Relaxed structures from a DFT study of these cases:
- an S vacancy with added 2 F near the interface of amorphous Al2O3 on monolayer MoS2
- an S vacancy near the interface of amorphous Al2O3 on monolayer MoS2

They can include metastable forms and reference structures, such as a clean host or a free molecule. Learned potentials proposed many of the starting structures, and made any amorphous part.

A periodic cell (Al60F2H8Mo16O94S31, charge -2), relaxed in r2SCAN+rVV10:
211
Lattice="12.6898 0 0 0 10.9897 0 0 0 19.6064" pbc="T T T"
S 0.413 7.12 1.44
S 2.049 4.302 1.492
S 11.567 4.34 1.535
S 3.664 7.092 1.529
S 9.951 7.117 1.538
S 0.472 1.58 1.622
S 3.659 1.6 1.575
S 6.816 1.638 1.59
S 9.983 1.612 1.572
S 5.246 4.4 1.597
S 8.388 4.36 1.581
S 6.793 7.092 1.588
S 2.121 9.828 1.574
S 5.218 9.847 1.576
S 8.389 9.867 1.565
S 11.543 9.857 1.559
Mo 2.005 6.179 2.909
Mo 2.086 0.668 3.139
Mo 5.24 0.701 3.137
Mo 8.401 0.702 3.135
Mo 11.569 0.683 3.131
Mo 0.477 3.444 3.105
Mo 3.638 3.454 3.11
Mo 9.991 3.451 3.121
Mo 8.412 6.192 3.128
Mo 11.569 6.202 3.054
Mo 0.467 8.907 3.065
Mo 3.684 8.863 3.129
Mo 6.819 8.944 3.129
Mo 9.978 8.94 3.116
Mo 6.814 3.468 3.161
Mo 5.202 6.234 3.158
S 11.594 4.401 4.627
S 2.078 4.467 4.614
S 0.548 7.079 4.593
F 4.053 7.326 4.601
S 2.066 9.752 4.645
S 0.488 1.61 4.684
S 3.649 1.616 4.678
S 6.819 1.622 4.705
S 10.001 1.619 4.678
S 5.183 4.394 4.702
S 8.421 4.37 4.705
S 6.83 7.115 4.686
S 10.021 7.11 4.662
S 5.227 9.847 4.681
S 11.596 9.826 4.659
S 8.406 9.855 4.693
H 8.12 7.315 6.847
H 2.929 0.056 7.048
O 11.31 3.346 7.287
H 9.026 0.523 7.359
H 3.29 2.232 7.408
O 2.31 2.472 7.49
O 2.103 10.78 7.467
O 4.896 2.071 7.735
O 11.495 6.4 7.692
O 8.405 6.986 7.713
O 0.479 8.705 7.74
O 10.4 9.105 7.726
O 9.369 1.318 7.788
O 6.222 10.152 7.805
O 12.3 0.542 7.881
O 6.627 4.662 7.94
Al 11.089 1.835 8.004
O 0.925 5.13 8.046
Al 11.877 4.699 8.144
O 3.809 4.782 8.06
O 2.433 7.282 8.123
F 3.937 9.261 8.114
Al 0.586 6.928 8.222
Al 10.129 7.469 8.173
Al 2.178 9.071 8.188
Al 11.873 9.798 8.241
Al 5.267 3.685 8.336
Al 1.298 1.207 8.37
Al 5.726 0.68 8.451
Al 2.184 3.981 8.478
O 5.545 7.218 8.508
Al 7.023 6.174 8.605
Al 3.9 6.458 8.654
Al 5.631 9.003 9.011
O 7.029 1.471 9.307
O 0.588 2.668 9.318
Al 8.805 1.594 9.537
O 10.702 1.967 9.767
O 2.268 0.898 9.87
O 11.528 4.643 9.892
O 10.046 7.124 9.879
O 4.919 0.102 9.973
O 0.099 7.19 9.954
O 1.985 9.363 9.965
O 11.978 9.903 10.043
O 2.762 3.703 10.139
O 5.36 3.604 10.167
O 9.343 0.06 10.258
O 7.523 6.237 10.318
O 6.896 9.217 10.323
O 3.685 6.211 10.439
Al 3.289 10.546 10.455
O 4.468 8.743 10.602
Al 1.811 2.371 10.746
O 8.259 2.857 10.713
Al 11.878 3.031 10.708
Al 11.441 6.236 10.713
Al 11.086 0.244 10.848
Al 6.484 2.342 10.812
Al 0.473 8.715 10.84
Al 4.015 4.547 11.096
Al 8.194 10.084 11.108
Al 8.899 7.161 11.298
O 12.459 1.236 11.433
Al 3.382 7.642 11.477
Al 5.644 9.995 11.536
Al 6.788 5.718 11.811
O 9.209 8.837 11.832
O 7.051 0.247 11.939
O 0.615 3.339 11.857
O 1.709 7.934 12.044
O 10.682 3.463 12.148
O 10.153 6.13 12.069
Al 8.934 3.3 12.232
O 3.879 10.462 12.178
O 2.56 1.797 12.344
O 5.268 5.078 12.339
O 12.518 5.743 12.282
O 12.028 8.449 12.345
O 5.935 2.414 12.533
O 2.865 4.501 12.623
O 10.582 10.852 12.571
O 7.67 4.428 12.716
O 7.719 6.893 12.756
Al 0.668 1.711 12.929
Al 1.015 4.543 13.123
Al 10.973 4.955 13.122
Al 0.45 7.22 13.143
O 6.165 9.132 13.06
Al 10.537 9.143 13.061
O 8.793 1.888 13.242
O 3.998 7.287 13.158
Al 3.069 0.125 13.547
Al 7.051 1.313 13.551
O 1.3 0.139 13.696
Al 10.293 1.13 13.727
Al 3.134 2.876 13.708
Al 6.033 3.905 13.731
Al 3.454 5.738 13.917
Al 4.839 8.584 14.028
O 11.955 1.659 14.14
Al 8.096 5.787 14.094
O 1.579 6.01 14.118
O 1.422 3.015 14.248
O 9.607 4.793 14.304
O 12.171 4.461 14.39
O 4.289 4.018 14.532
O 9.435 8.683 14.475
O 3.742 1.403 14.589
O 12.067 7.217 14.695
Al 7.44 9.221 14.685
O 3.596 9.715 14.699
O 6.803 2.666 14.803
O 6.542 5.334 14.796
O 6.928 10.98 14.752
O 11.651 9.832 14.925
Al 0.224 0.036 15.065
O 9.748 0.52 15.242
Al 12.556 2.917 15.448
O 5.953 8.367 15.383
Al 12.668 5.718 15.736
O 3.728 6.12 15.66
O 8.446 6.606 15.715
Al 10.078 7.222 15.781
Al 12.505 8.462 15.993
Al 9.997 9.882 16.029
Al 9.842 4.419 16.059
O 1.14 9.675 16.061
O 0.474 1.345 16.274
Al 4.068 1.508 16.325
O 10.76 2.906 16.289
Al 2.876 9.67 16.298
Al 4.249 4.533 16.392
O 10.935 5.754 16.428
O 8.203 9.684 16.387
Al 7.038 0.095 16.601
Al 6.94 2.824 16.573
O 0.6 4.205 16.593
Al 7.019 5.571 16.564
Al 9.811 1.473 16.714
O 0.933 7.058 16.658
O 3.284 3.028 16.752
O 8.26 4.193 16.782
O 10.864 8.432 16.786
O 5.702 1.382 16.857
Al 2.664 6.761 16.941
O 5.817 4.173 17.021
O 3.002 0.271 17.116
O 8.111 1.515 17.131
Al 5.521 8.184 17.076
O 3.609 8.299 17.169
O 10.521 0.063 17.511
Al 1.964 3.838 17.611
O 6.247 6.755 17.592
O 5.92 9.869 17.63
Al 1.376 0.83 17.672
O 2.924 5.274 17.847
H 11.289 10.884 18.086
H 5.37 10.309 18.288
O 1.547 2.392 18.578
O 0.378 10.765 18.586
H 0.669 10.203 19.307
H 1.077 2.374 19.435

A periodic cell (Al60F2H8Mo16O94S31, charge -2), relaxed in r2SCAN+rVV10:
211
Lattice="12.6898 0 0 0 10.9897 0 0 0 19.6064" pbc="T T T"
S 5.161 4.35 1.395
S 6.793 7.176 1.393
S 6.721 1.635 1.476
S 3.56 1.658 1.493
S 9.906 1.674 1.496
S 8.33 4.406 1.466
S 11.507 4.43 1.494
S 1.96 4.47 1.52
S 0.407 7.168 1.484
S 3.567 7.159 1.462
S 9.915 7.184 1.465
S 2.008 9.909 1.521
S 5.103 9.89 1.489
S 8.317 9.918 1.472
S 11.471 9.93 1.505
S 0.367 1.714 1.577
Mo 5.207 6.211 2.844
Mo 5.133 0.729 3.049
Mo 8.309 0.747 3.038
Mo 3.58 3.513 3.022
Mo 6.727 3.484 3.007
Mo 9.91 3.518 3.041
Mo 8.322 6.257 3.001
Mo 11.483 6.27 3.033
Mo 0.375 9.006 3.043
Mo 6.728 8.975 3.007
Mo 9.894 9.005 3.044
Mo 1.975 0.773 3.063
Mo 11.479 0.762 3.073
Mo 0.388 3.557 3.098
Mo 1.996 6.315 3.062
Mo 3.544 8.94 3.065
S 5.137 4.498 4.535
S 6.65 7.137 4.537
F 3.155 7.388 4.486
S 0.388 1.697 4.635
S 3.573 1.683 4.597
S 6.716 1.668 4.597
S 9.885 1.687 4.597
S 8.298 4.428 4.572
S 2.035 4.479 4.616
S 11.472 4.471 4.604
S 0.375 7.18 4.597
S 9.88 7.174 4.59
S 1.967 9.909 4.582
S 5.142 9.852 4.596
S 8.289 9.899 4.591
S 11.482 9.912 4.616
H 8.239 7.044 6.771
H 2.786 10.942 6.823
F 3.532 8.816 6.91
H 8.917 1.441 6.979
O 11.415 3.333 7.257
H 3.299 2.214 7.418
O 2.319 2.475 7.491
O 2.267 10.804 7.621
O 11.539 6.372 7.705
O 8.466 6.887 7.7
O 0.552 8.657 7.696
O 10.479 9.057 7.724
O 9.434 1.415 7.786
O 4.855 2.042 7.778
O 12.364 0.532 7.864
Al 11.172 1.847 8.02
O 6.693 4.547 7.976
O 0.971 5.118 8.043
O 5.641 10.045 7.974
O 3.874 4.745 8.084
Al 11.932 4.682 8.146
Al 2.277 9.004 8.058
Al 10.182 7.438 8.181
Al 11.954 9.772 8.211
Al 0.636 6.908 8.277
Al 1.352 1.2 8.397
Al 5.303 3.621 8.397
O 2.456 7.21 8.403
Al 2.229 3.978 8.48
O 5.624 7.119 8.525
Al 5.585 0.655 8.559
Al 7.108 6.058 8.61
Al 3.958 6.397 8.704
Al 5.766 8.8 9.128
O 7.053 1.328 9.223
O 0.611 2.658 9.342
Al 8.805 1.531 9.498
O 10.75 1.918 9.777
O 2.299 0.926 9.912
O 11.557 4.623 9.893
O 10.055 7.102 9.887
O 2.076 9.377 9.897
O 0.091 7.197 9.968
O 12.053 9.906 10.02
O 9.397 0.009 10.216
O 5.386 3.487 10.219
O 2.78 3.737 10.156
O 4.969 0.394 10.285
O 7.559 6.201 10.328
O 6.971 9.234 10.348
O 3.867 6.198 10.502
O 4.503 8.816 10.465
Al 3.311 10.588 10.487
O 8.214 2.718 10.71
Al 11.912 3.006 10.716
Al 11.462 6.219 10.719
Al 11.136 0.232 10.827
Al 6.416 2.066 10.848
Al 1.847 2.395 10.77
Al 0.547 8.723 10.806
Al 4.086 4.499 11.125
Al 8.281 10.08 11.146
Al 8.934 7.144 11.323
Al 3.447 7.674 11.441
O 12.496 1.218 11.456
Al 5.685 10.069 11.557
Al 6.834 5.657 11.821
O 7.12 0.282 11.924
O 0.647 3.324 11.879
O 9.26 8.814 11.867
O 1.767 7.918 11.991
O 10.69 3.446 12.134
O 10.191 6.122 12.084
Al 8.94 3.232 12.177
O 3.838 10.307 12.215
O 12.554 5.728 12.278
O 12.1 8.469 12.348
O 2.612 1.773 12.361
O 5.321 5.031 12.388
O 5.949 2.356 12.601
O 2.921 4.467 12.636
O 10.597 10.849 12.558
O 7.733 4.389 12.721
O 7.741 6.863 12.758
Al 0.71 1.694 12.942
O 6.193 9.167 13.032
Al 1.064 4.538 13.131
Al 11.001 4.93 13.124
Al 0.504 7.212 13.113
O 4.063 7.301 13.125
Al 10.612 9.146 13.088
O 8.835 1.876 13.265
Al 3.095 0.095 13.57
Al 7.109 1.316 13.606
O 1.332 0.126 13.716
Al 10.337 1.12 13.731
Al 3.185 2.853 13.727
Al 6.078 3.869 13.756
Al 3.53 5.736 13.886
Al 4.883 8.603 14.012
Al 8.142 5.766 14.1
O 1.644 6.02 14.083
O 11.994 1.65 14.151
O 1.468 3.002 14.259
O 9.661 4.805 14.333
O 12.217 4.453 14.39
O 9.472 8.686 14.492
O 3.78 1.373 14.608
O 4.34 3.988 14.555
O 12.111 7.204 14.684
Al 7.521 9.204 14.729
O 3.637 9.703 14.732
O 6.872 2.658 14.845
O 6.595 5.307 14.806
O 6.99 10.959 14.771
O 11.691 9.82 14.903
Al 0.257 0.033 15.081
O 9.796 0.511 15.252
O 6.007 8.363 15.363
Al 12.601 2.913 15.45
O 3.788 6.117 15.636
Al 0.009 5.713 15.737
O 8.48 6.611 15.721
Al 10.117 7.212 15.789
Al 12.552 8.447 15.977
Al 10.047 9.878 16.047
Al 9.887 4.414 16.08
O 1.169 9.674 16.082
O 0.516 1.347 16.282
Al 4.114 1.494 16.343
O 10.806 2.902 16.301
Al 2.906 9.666 16.322
Al 4.296 4.524 16.39
O 10.979 5.753 16.447
O 8.257 9.678 16.422
Al 7.085 0.087 16.627
Al 6.989 2.82 16.611
O 0.642 4.207 16.591
Al 7.062 5.562 16.572
O 0.983 7.048 16.64
Al 9.859 1.467 16.724
O 3.329 3.014 16.764
O 8.309 4.194 16.812
O 10.918 8.425 16.783
O 5.75 1.371 16.876
Al 2.715 6.753 16.913
O 5.86 4.166 17.037
O 3.038 0.266 17.142
Al 5.556 8.175 17.056
O 8.161 1.506 17.156
O 3.65 8.288 17.169
O 10.579 0.057 17.514
Al 2.009 3.841 17.601
O 6.278 6.75 17.584
O 5.955 9.854 17.625
Al 1.418 0.849 17.684
O 2.981 5.27 17.822
H 11.357 10.89 18.083
H 5.416 10.279 18.302
O 1.581 2.416 18.588
O 0.39 10.812 18.597
H 0.685 10.194 19.27
H 1.04 2.41 19.405

A periodic cell (Al60F2H8Mo16O94S31, charge -2), relaxed in r2SCAN+rVV10:
211
Lattice="12.6898 0 0 0 10.9897 0 0 0 19.6064" pbc="T T T"
S 9.788 7.359 1.443
S 3.472 1.849 1.524
S 9.837 1.832 1.475
S 6.666 1.868 1.476
S 5.064 4.563 1.487
S 8.215 4.593 1.467
S 11.417 4.579 1.478
S 6.552 7.341 1.537
S 5.091 10.126 1.483
S 8.245 10.092 1.466
S 11.421 10.057 1.524
S 0.305 1.835 1.587
S 1.878 4.643 1.627
S 0.365 7.277 1.607
S 1.941 10.039 1.562
S 3.403 7.298 1.712
Mo 8.249 0.927 3.028
Mo 5.097 0.96 3.048
Mo 9.815 3.679 3.022
Mo 8.222 6.432 3.003
Mo 11.319 6.415 3.025
Mo 9.808 9.171 3.043
Mo 1.903 0.886 3.092
Mo 11.397 0.902 3.067
Mo 0.266 3.662 3.11
Mo 3.515 3.653 3.099
Mo 6.639 3.677 3.053
Mo 5.014 6.272 3.102
Mo 0.29 9.142 3.105
Mo 6.671 9.239 3.052
Mo 3.598 9.258 3.099
Mo 1.852 6.392 3.335
F 4.138 7.8 4.386
S 0.291 1.804 4.638
S 3.502 1.81 4.62
S 6.686 1.863 4.604
S 9.814 1.858 4.584
S 8.236 4.611 4.575
S 11.35 4.61 4.595
S 0.095 7.331 4.644
S 6.663 7.314 4.574
S 9.759 7.344 4.59
S 1.921 10.018 4.621
S 8.255 10.107 4.612
S 11.381 10.077 4.63
S 5.155 10.198 4.636
S 1.861 4.433 4.69
S 5.053 4.544 4.707
F 2.397 6.857 5.298
H 2.054 10.664 6.595
H 8.396 6.957 6.769
H 8.94 1.56 6.922
H 3.216 2.265 7.311
O 11.443 3.449 7.309
O 2.262 2.595 7.397
O 2.283 10.89 7.517
O 11.699 6.487 7.74
O 8.572 6.859 7.72
O 10.587 9.084 7.729
O 12.339 0.6 7.84
O 9.399 1.504 7.766
O 4.763 2.022 7.815
O 0.776 8.849 7.902
Al 11.154 1.945 8.042
O 6.734 4.523 8.039
O 3.962 4.79 8.065
O 1.129 5.291 8.09
Al 12.069 4.785 8.168
Al 10.285 7.472 8.204
Al 12.032 9.834 8.248
Al 1.315 1.298 8.273
Al 0.804 7.085 8.29
Al 5.334 3.583 8.398
Al 2.334 4.075 8.399
O 2.772 7.551 8.371
O 4.613 9.884 8.43
Al 2.524 9.343 8.474
Al 7.186 6.053 8.612
O 5.687 7.123 8.581
Al 5.233 0.589 8.693
Al 4.033 6.409 8.744
O 6.896 1.058 9.155
O 0.512 2.701 9.279
Al 8.644 1.396 9.41
Al 5.575 8.715 9.36
O 2.339 1.086 9.717
O 10.716 1.898 9.794
O 11.625 4.69 9.901
O 10.157 7.13 9.913
O 0.266 7.249 10.016
O 2.743 3.787 10.095
O 12.07 9.902 10.053
O 5.342 3.395 10.212
O 9.363 10.951 10.184
O 7.636 6.16 10.331
O 6.925 9.314 10.266
O 2.183 9.632 10.254
O 4.895 0.541 10.504
O 3.807 6.141 10.515
Al 1.742 2.478 10.639
O 8.072 2.536 10.667
Al 11.859 3.032 10.673
Al 11.582 6.275 10.746
Al 11.115 0.228 10.8
Al 3.168 0.125 10.946
Al 6.263 1.902 10.868
O 4.681 8.567 10.872
Al 0.605 8.785 10.912
Al 4.084 4.441 11.113
Al 8.255 10.04 11.136
Al 8.995 7.078 11.328
O 12.531 1.148 11.41
Al 3.472 7.536 11.612
O 0.616 3.28 11.839
Al 6.886 5.569 11.808
Al 5.659 9.921 11.754
O 9.219 8.767 11.859
O 7.087 0.143 12.022
O 2.614 1.649 12.132
Al 8.897 3.087 12.089
O 10.637 3.41 12.063
O 10.28 6.127 12.105
O 1.811 7.888 12.127
O 5.361 4.948 12.346
O 12.62 5.68 12.284
O 12.112 8.408 12.361
O 3.942 10.33 12.415
O 10.607 10.779 12.531
O 5.894 2.257 12.643
O 2.95 4.339 12.624
O 7.757 4.275 12.693
O 7.8 6.753 12.759
Al 0.741 1.584 12.881
Al 1.081 4.431 13.117
Al 11.009 4.852 13.095
Al 10.595 9.073 13.059
O 8.842 1.771 13.23
Al 0.526 7.144 13.153
O 6.251 8.989 13.189
O 4.076 7.119 13.272
Al 7.11 1.217 13.639
Al 3.247 2.685 13.646
O 1.405 0.016 13.702
Al 10.348 1.03 13.726
Al 6.096 3.785 13.75
Al 3.149 10.779 13.855
Al 3.514 5.559 13.988
O 12.03 1.534 14.111
Al 8.175 5.669 14.109
O 1.516 2.837 14.155
O 1.658 5.849 14.15
Al 4.962 8.352 14.176
O 12.245 4.327 14.339
O 9.693 4.723 14.32
O 9.51 8.594 14.493
O 3.769 1.237 14.64
O 4.339 3.869 14.558
O 12.195 7.131 14.697
O 6.899 2.575 14.846
O 6.618 5.218 14.803
Al 7.539 9.112 14.774
O 6.996 10.869 14.822
O 3.704 9.462 14.917
O 11.73 9.738 14.93
Al 0.302 10.923 15.069
O 9.812 0.423 15.242
Al 12.631 2.799 15.411
O 6.08 8.231 15.515
Al 0.096 5.615 15.695
O 3.809 5.983 15.722
O 8.514 6.509 15.733
Al 10.148 7.116 15.806
Al 12.598 8.351 16.015
Al 10.094 9.79 16.049
Al 9.935 4.32 16.061
O 1.228 9.567 16.084
O 0.57 1.249 16.252
O 10.846 2.799 16.268
Al 4.134 1.377 16.389
Al 4.317 4.391 16.45
O 11.043 5.653 16.407
O 8.308 9.589 16.442
O 0.705 4.089 16.527
Al 2.936 9.501 16.506
Al 7.027 2.715 16.614
Al 7.103 5.455 16.588
Al 9.889 1.376 16.72
O 1.037 6.944 16.674
Al 7.119 10.972 16.674
O 3.348 2.891 16.795
O 8.354 4.087 16.791
O 10.954 8.326 16.791
O 5.778 1.266 16.887
O 5.901 4.053 17.04
Al 2.751 6.618 17.02
O 3.055 0.156 17.196
O 8.195 1.41 17.167
Al 5.632 8.052 17.212
O 3.7 8.134 17.331
O 10.621 10.961 17.497
Al 2.012 3.717 17.618
Al 1.415 0.752 17.696
O 6.352 6.603 17.665
O 6.016 9.75 17.724
O 2.996 5.121 17.896
H 11.393 10.798 18.078
H 5.593 10.139 18.502
O 0.389 10.662 18.542
O 1.538 2.314 18.591
H 1.017 2.312 19.432
H 0.63 10.227 19.366

A periodic cell (Al60F2H8Mo16O94S31, charge -2), relaxed in r2SCAN+rVV10:
211
Lattice="12.6898 0 0 0 10.9897 0 0 0 19.6064" pbc="T T T"
S 0.108 1.994 1.511
S 3.374 1.987 1.48
S 6.518 2.007 1.476
S 9.682 2.011 1.486
S 1.713 4.713 1.481
S 4.902 4.826 1.534
S 8.088 4.787 1.494
S 11.244 4.782 1.478
S 0.201 7.489 1.512
S 6.553 7.512 1.517
S 9.688 7.511 1.526
S 8.102 10.234 1.518
S 11.281 10.212 1.532
S 4.9 10.193 1.625
S 3.351 7.557 1.703
S 1.883 10.194 1.668
Mo 8.108 1.1 3.044
Mo 1.735 1.161 3.048
Mo 0.106 3.82 3.047
Mo 3.297 3.799 3.042
Mo 6.518 3.839 3.031
Mo 9.676 3.858 3.038
Mo 4.958 1.119 3.066
Mo 11.251 1.072 3.057
Mo 1.702 6.459 3.079
Mo 8.104 6.606 3.088
Mo 11.288 6.598 3.066
Mo 5.034 6.689 3.115
Mo 0.169 9.31 3.108
Mo 6.574 9.312 3.119
Mo 9.694 9.337 3.087
Mo 3.406 9.322 3.356
F 3.242 6.72 4.381
S 0.122 2.013 4.614
S 3.356 2.005 4.599
S 6.541 2.037 4.606
S 9.678 2.026 4.593
S 1.686 4.642 4.61
S 8.09 4.745 4.606
S 4.946 4.752 4.576
S 11.242 4.77 4.6
S 0.206 7.473 4.648
S 9.709 7.503 4.636
S 8.139 10.281 4.647
S 11.27 10.252 4.644
S 1.671 10.38 4.605
S 6.546 7.534 4.739
S 5.08 10.372 4.694
F 3.292 8.686 5.379
H 2.161 10.614 6.56
H 8.396 6.974 6.782
H 9.116 1.714 6.981
H 3.247 2.247 7.289
O 11.459 3.429 7.331
O 2.288 2.556 7.385
O 2.379 10.834 7.489
O 11.726 6.499 7.713
O 8.59 6.826 7.723
O 10.623 9.072 7.692
O 12.422 0.559 7.839
O 9.52 1.509 7.833
O 4.788 1.953 7.798
O 0.833 8.809 7.873
O 6.733 4.461 8.039
Al 11.294 1.932 8.13
O 3.941 4.7 8.11
Al 12.076 4.807 8.118
O 1.145 5.255 8.081
Al 1.407 1.219 8.245
Al 10.304 7.47 8.191
Al 12.085 9.79 8.217
Al 0.854 7.058 8.296
O 2.801 7.469 8.347
Al 5.332 3.516 8.401
Al 2.612 9.274 8.415
O 4.653 9.8 8.432
Al 2.289 3.987 8.469
Al 7.21 5.987 8.605
O 5.707 7.044 8.589
Al 5.248 0.517 8.676
Al 4.051 6.329 8.754
O 6.917 0.979 9.128
O 0.557 2.672 9.253
Al 8.64 1.313 9.39
Al 5.628 8.641 9.361
O 2.418 1.024 9.692
O 10.901 1.845 9.897
O 11.648 4.737 9.862
O 10.181 7.132 9.905
O 0.318 7.222 10.011
O 12.106 9.824 10.014
O 5.346 3.313 10.21
O 2.715 3.686 10.155
O 2.257 9.556 10.216
O 9.439 10.931 10.178
O 7.676 6.097 10.32
O 6.989 9.25 10.253
O 4.941 0.461 10.499
O 3.809 6.072 10.523
O 8.104 2.476 10.639
Al 1.71 2.322 10.665
Al 11.879 3.156 10.65
Al 11.269 0.199 10.807
Al 11.613 6.309 10.751
Al 3.211 0.046 10.936
Al 6.283 1.835 10.863
O 4.75 8.485 10.882
Al 0.667 8.764 10.894
Al 4.083 4.362 11.114
Al 8.319 10.008 11.108
Al 9.015 7.052 11.322
O 0.166 0.876 11.404
Al 3.511 7.482 11.613
Al 6.912 5.512 11.793
Al 5.714 9.855 11.751
O 0.584 3.176 11.851
O 9.255 8.739 11.866
O 7.137 0.088 12.008
O 10.652 3.427 12.027
Al 8.927 3.037 12.062
O 10.321 6.131 12.107
O 1.853 7.854 12.129
O 2.679 1.584 12.156
O 5.387 4.88 12.328
O 12.658 5.626 12.265
O 12.148 8.345 12.333
O 3.987 10.254 12.413
O 10.701 10.747 12.512
O 5.942 2.197 12.637
O 2.966 4.282 12.635
O 7.79 4.223 12.678
O 7.82 6.706 12.741
Al 0.822 1.473 12.915
Al 10.645 9.032 13.046
Al 1.102 4.357 13.107
Al 11.037 4.839 13.09
Al 0.567 7.092 13.14
O 8.897 1.724 13.21
O 6.294 8.937 13.199
O 4.111 7.06 13.275
Al 7.159 1.167 13.63
Al 3.289 2.628 13.649
Al 10.396 0.974 13.719
Al 6.133 3.732 13.74
O 1.483 10.94 13.777
Al 3.223 10.729 13.862
Al 3.537 5.502 13.987
O 12.074 1.478 14.095
Al 8.201 5.63 14.097
O 1.679 5.789 14.146
O 1.555 2.774 14.158
Al 4.999 8.292 14.179
O 12.272 4.272 14.323
O 9.724 4.694 14.309
O 9.554 8.55 14.485
O 3.836 1.188 14.645
O 4.378 3.817 14.554
O 12.23 7.078 14.683
O 6.949 2.527 14.836
O 6.65 5.169 14.792
Al 7.573 9.063 14.768
O 7.038 10.823 14.817
O 3.75 9.407 14.93
O 11.776 9.677 14.924
Al 0.351 10.849 15.104
O 9.85 0.363 15.229
Al 12.665 2.741 15.399
O 6.118 8.179 15.519
Al 0.136 5.558 15.675
O 3.838 5.928 15.719
O 8.541 6.471 15.72
Al 10.182 7.063 15.79
Al 9.971 4.27 16.046
Al 12.632 8.284 16.018
Al 10.13 9.731 16.039
O 1.255 9.505 16.13
O 10.877 2.746 16.245
O 0.588 1.194 16.266
Al 4.174 1.327 16.396
Al 4.352 4.339 16.446
O 11.08 5.6 16.392
O 8.343 9.539 16.437
O 0.737 4.033 16.512
Al 2.972 9.45 16.515
Al 7.068 2.667 16.605
Al 7.138 5.409 16.579
Al 9.928 1.32 16.706
O 1.069 6.882 16.666
Al 7.158 10.923 16.67
O 3.384 2.84 16.796
O 8.392 4.043 16.781
O 10.986 8.267 16.784
O 5.82 1.218 16.889
O 5.939 4.004 17.031
Al 2.784 6.565 17.017
O 3.086 0.109 17.2
O 8.236 1.362 17.157
Al 5.668 8.002 17.214
O 3.736 8.078 17.335
O 10.664 10.908 17.481
Al 2.041 3.667 17.608
Al 1.443 0.698 17.708
O 6.39 6.552 17.666
O 6.051 9.701 17.727
O 3.026 5.069 17.892
H 11.419 10.743 18.082
H 5.618 10.1 18.494
O 1.554 2.27 18.585
O 0.418 10.625 18.578
H 0.968 2.298 19.38
H 0.666 10.192 19.401
